First-principles data

[DFT-r2SCAN] Cu₂ZrS₃ (C2/m, no. 12): atomic volume = 18.8 Å³ per atom